We ran harmonic transition-state theory on rev-vdW-DF2 on the reaction Mo(C6H6)(CO)2* → Mo(C6H6)(CO)* + CO* on Mo(110) (remark: this method missed its lab check on barriers; close to its periodic image, so may depend on the cell's size; the saddle has no imaginary mode on a rigid slab; the barrier may be too low, as DFT didn't follow the whole path) and found that its log10 k_b (s⁻¹ per site, unit coverages) at 300 °C is 5.7. When the reaction cyclo[CH(SiI)CHCHCHCH]* → cyclo[CH(Si)CHCHCHCH]* + I* on Si-terminated TaSi2(10-12) is calculated with harmonic transition-state theory on optB88-vdW//rev-vdW-DF2 (remark: the same calculation in rev-vdW-DF2 missed its lab check on barriers; the surface itself rearranges; the barrier may be too low, as DFT didn't follow the whole path), the log10 k_b (s⁻¹ per site, unit coverages) at 300 °C is 5.5. When the reaction SiHOCH(CH3)2* → SiOCH(CH3)2* + H* on Si-terminated C49-TiSi2(021) (axes a < c < b) is calculated with harmonic transition-state theory on r2SCAN+rVV10//rev-vdW-DF2 (remark: the same calculation in rev-vdW-DF2 missed its lab check on barriers), the log10 k_b (s⁻¹ per site, unit coverages) at 300 °C is 5.3. When the elementary step SiFCH3* + * → CH3* + SiF* on tetragonal WSi2(112) with Si termination is calculated with harmonic transition-state theory on optB88-vdW//rev-vdW-DF2 (remark: the same calculation in rev-vdW-DF2 missed its lab check on barriers; the surface itself rearranges), the log10 k_b (s⁻¹ per site, unit coverages) at 300 °C is 1.0. We ran harmonic transition-state theory on r2SCAN+rVV10//rev-vdW-DF2 on the surface reaction CH3C(O)CHC(CH2)O(ads) → CH3CCHC(CH2)O(ads) + O(ads) on Co/Si-terminated CoSi(100) with 15.4 Si adatoms per nm² (surface cell area 1.17 nm²) (remark: the same calculation in rev-vdW-DF2 missed its lab check on clean surfaces' barriers; the surface itself rearranges; the layer rearranges into a higher form than its reference, and a lower one may exist; the slab's lower magnetic state isn't used) and found that its log10 k_b (s⁻¹ per site, unit coverages) at 300 °C is -0.5. When the reaction Si3H8* → SiH3SiHSiH3* + H* on Si-terminated IrSi(011) (axes b < a < c) is calculated with harmonic transition-state theory on RPBE//rev-vdW-DF2 (remark: an adsorbate has partly split; it probably has a faster way to split; no saddle was found on the path), the log10 k_b (s⁻¹ per site, unit coverages) at 300 °C is -1.7. We ran harmonic transition-state theory on r2SCAN+rVV10//rev-vdW-DF2 on the reaction Ru(EtCp)(dmpd)* + O* → Ru(EtCp)* + CH3C(CH2)CHC(CH3)CH2O* on Ru(0001) (dmpd: 2,4-dimethylpentadienyl) (remark: the same calculation in rev-vdW-DF2 missed its lab check on barriers; the path may rise further; a lower path, on which other bonds change too, may exist; only an estimate, as no saddle converged) and found that its log10 k_b (s⁻¹ per site, unit coverages) at 300 °C is -14.8. When the surface step [AlH2(acac)]_ads → [AlH2]_ads + [acac]_ads on the Al/Sc-terminated (111) facet of Al3Sc (acac: acetylacetonate) is calculated with harmonic transition-state theory on RPBE//rev-vdW-DF2, the log10 k_b (s⁻¹ per site, unit coverages) at 300 °C is 5.2 and the log10 of the reaction probability per incident gas molecule at 300 °C is -9.7. We ran harmonic transition-state theory on RPBE//rev-vdW-DF2 on the reaction Ti(N(CH3)2)* + H* → Ti* + HN(CH3)2* on Al-terminated Al3Ti(110) and found that its log10 k_b (s⁻¹ per site, unit coverages) at 300 °C is 4.3. We ran harmonic transition-state theory on r2SCAN+rVV10//rev-vdW-DF2 on the reaction cyclo[CCCHCHCH]* → CHCHCHCC* on Al-terminated θ-CuAl2(001) (remark: the same calculation in rev-vdW-DF2 missed its lab check on barriers) and found that its log10(k_rev/s⁻¹) at 300 °C is 4.0. We ran harmonic transition-state theory on optB88-vdW//rev-vdW-DF2 on HfNF* → HfF* + N* on the Hf/N-terminated HfN(100) surface (remark: the same calculation in rev-vdW-DF2 missed its lab check on barriers; the program warned about an electronic state; the saddle has no imaginary mode on a rigid slab) and found that its log10 k_b (s⁻¹ per site, unit coverages) at 300 °C is 9.9. When bond scission in SiFI2* yielding SiI2* + F* on hexagonal MoSi2(10-11) terminated by Si atoms is calculated with harmonic transition-state theory on RPBE//rev-vdW-DF2 (remark: the surface itself rearranges), the log10 k_b (s⁻¹ per site, unit coverages) at 300 °C is 3.9.